DFT results

At the ωB97X-D3(BJ) level, gaseous Nb(O)HEt2 (name: diethylhydridooxoniobium) shows a θ_H-Nb-O of 108 °.